First-principles data

Mg2HgTe3 in Pnnm, No. 58 | r²SCAN+rVV10 | cell volume per atom: 34.2 A^3/atom
CaPb2Bi2 in R-3m, No. 166 | GGA-PBEsol | cell volume per atom: 33.5 A^3/atom
Sc4Sb2N3 in P-3m1, No. 164 | r²SCAN | cell volume per atom: 16.6 A^3/atom
Ca5V2O10 in P21/c | r²SCAN+U | cell volume per atom: 15.1 A^3/atom